compound & method & result \\
\hline
O$_2$ on a single ruthenium adlayer on the (111) face of platinum with 1/2 of a monolayer of chemisorbed oxygen & the mean of r²SCAN and BEEF-vdW & O2 dissociation barrier 0.00 eV; O2 dissociative adsorption energy -4.34 eV; work function before O2 arrives 5.98 eV \\
oxygen on Zr(0001) at +1% strain & HSE06 (our DFT code, free layers: 2, k points: 12, layers: 4) & O adsorption energy at 1/4 ML -6.27 eV; change in work function at 1/4 ML -0.30 eV \\
P for Ge in plane 2 (site 1, with 2 Ge and 2 Si as neighbours) at a contact of amorphous Ti0.50(Si,Ge)0.50 on Si0.5Ge0.5, sample 2 & r²SCAN (VASP, relaxed, k points: 4) & segregation energy from the bulk -0.52 eV; shift of the electron barrier -0.124 eV; volume added by the dopant -2.29 Å³ \\
a Σ5(310) grain boundary in Co with B in hole 1 & r2SCAN meta-GGA & segregation energy per defect -2.23 eV; boundary energy -0.47 J/m²; excess volume 0.266 Å \\
oxygen on a monolayer of Ir on Pt on Pd(111) at +4% strain & PET-MAD (a learned potential) & O adsorption energy at 1/4 ML -3.66 eV; O adsorption energy from 1/4 to 1/2 ML -2.70 eV; O adsorption energy from 1/2 to 1 ML -2.04 eV; upright O vibration at 1/4 ML 385 cm⁻¹ \\
Al substituting for Si on the film side of the interface between Si and amorphous Ti$_{0.50}$Si$_{0.50}$ (sample 2, site 5, coordinated by 6 Ti and 3 Si) & r²SCAN (VASP, unrelaxed, k points: 4) & segregation energy from the bulk -0.46 eV; shift of the electron barrier 0.015 eV \\
Ga for Si in plane 1 (site 4, with 4 Ti and 4 Si as neighbours) at a contact of amorphous Ti0.50Si0.50 on Si, sample 3 & r2SCAN meta-GGA & volume added by the dopant 2.14 Å³; energy left once the dopant is taken out 0.0020 eV; volume change left once the dopant is taken out, in size 0.14 Å³ \\
ruthenium (11$\bar{2}$3) grain boundary co-doped with sulfur (interstitial site 2) and chlorine (tight substitutional site) & r2SCAN meta-GGA & excess volume 1.23 Å; specific resistance 1.023 fΩ m² \\
elementary silicon diffusion step along the O–Si⁴⁺–O linkage in model A of the Si(001)–SiO$_2$ boundary (around site 31, Si–O–Si = 161° and 148°) & HSE06 (VASP, on a learned potential's structure, mesh: 2) & energy change in the hop -1.16 eV \\
Cu Σ11(113) GB (3× cell) + O_Cu (loose site) + vacancy (tight site) & r²SCAN (CP2K, on a learned potential's structure, mesh ang: 28, transmission mesh ang: 130) & specific resistance 0.552 fΩ m² \\
Cu Σ5(210) GB + C_i (site 2, ×2 cell) & r²SCAN (our DFT code, on a learned potential's structure, grain ang: 14, mesh ang: 45, relaxed ang: 9) & segregation energy per defect -0.94 eV; boundary energy 0.48 J/m² \\
Σ5(210) GB (form II) in Cu with C_i in void 2 and O_Cu at the large-volume site & PET-MAD (a learned potential, grain ang: 15, relaxed ang: 10) & segregation energy per defect -0.7 eV; boundary energy 0.27 J/m²; excess volume 0.849 Å \\
phosphorus diffusing along Si³⁺–O–Si⁴⁺ bridge 19 (bond angle 143°) in SiO$_2$/Si(110) interface model A strained by +3.5% & HSE06 hybrid DFT & energy change in the hop 0.09 eV; migration barrier 0.13 eV \\
Σ9(221) grain boundary in Cu with substitutional S at the tight site in a 3-fold supercell & PET-MAD (a learned potential) & segregation energy per defect 0.1 eV; excess volume 0.481 Å \\
P for Si in the film (site 8, with 4 Ti and 5 Si as neighbours) at a contact of amorphous Ti0.50Si0.50 on Si, wide sample 4 & r2SCAN meta-GGA & volume added by the dopant 8.76 Å³; energy left once the dopant is taken out 0.00091 eV; volume change left once the dopant is taken out, in size 0.12 Å³ \\
sample 19 of the contact of amorphous Ti$_{0.50}$Si$_{0.50}$ on silicon with Si replaced by S at plane 2, site 1 (4 Si neighbours) & r2SCAN meta-GGA & volume added by the dopant 9.16 Å³; energy left once the dopant is taken out 0.00019 eV; volume change left once the dopant is taken out, in size 0.17 Å³ \\
O on Rh(111) exposed to 1 L O$_2$ at 450 K & the mean of r²SCAN and BEEF-vdW & adsorption energy of the last O atoms -1.97 eV; mean O adsorption energy -2.00 eV \\
(11$\bar{2}$3) ruthenium grain boundary with the atoms at its large-volume site and its small-volume site removed & r2SCAN meta-GGA & excess volume 0.754 Å; specific resistance 0.783 fΩ m² \\
a Σ9(114) grain boundary in W with O in hole 1 & HSE06 (our DFT code, on a learned potential's structure, coarse mesh) & segregation energy per defect -2.34 eV; boundary energy 1.06 J/m² \\
O–Si(IV)–O diffusion step for gallium at the model E interface between Si(110) and SiO$_2$ (around site 18, Si–O–Si angles of 146° and 124°) in a cell carrying charge +1 & r²SCAN (VASP, relaxed, arrangements: 3) & formation energy relative to the atom in crystalline Si and a host with the same charge 2.84 eV \\
Si hopping along Si³⁺-Ge(for O)-Si⁴⁺ at a Si(001)/SiO2 interface, model A (across 4: Si-O-Si 131°) & HSE06 (VASP, on a learned potential's structure, mesh: 2) & energy change in the hop -1.44 eV \\
O-covered Pt(111) under a strain of -1% & HSE06 (VASP, free layers: 2, k points: 12, layers: 4) & O adsorption energy at 1/4 ML -0.99 eV; change in work function at 1/4 ML 0.23 eV \\
oxygen adsorbed on +2%-strained Ru(0001) with a subsurface Os layer & the mean of r²SCAN and BEEF-vdW & O adsorption energy at 1/4 ML -2.91 eV; O adsorption energy from 1/4 to 1/2 ML -2.26 eV; energy of swapping the top two layers under oxygen 0.19 eV/atom \\
(10$\bar{1}$2) grain boundary of Ru interstitially co-doped with S at site 1 and O at site 3 & r²SCAN (our DFT code, on a learned potential's structure) & specific resistance 0.934 fΩ m² \\